DFT results

a-InGaZnO4 model prepared by cooling at 3 K/ps, In atom (bonded to 6 O; to 5 O without the defect; 3.10 Å from the defect) at an O vacancy holding one H (charge +1; as H on metal; the missing O was bonded to 3 In and 1 Zn; nearest metals Zn at 2.0 Å, In at 2.0 Å, In at 2.7 Å, In at 3.1 Å and Ga at 3.3 Å)
functional: r2SCAN
remark: such values missed their lab check, which had only other elements; a learned potential made the glass
¹¹⁵In NMR quadrupolar coupling parameter C_Q: 260 MHz
electric field gradient asymmetry parameter: 0.83